First-principles data

PtInSi in F-43m / DFT (r2SCAN) / formation energy: -0.4 eV/atom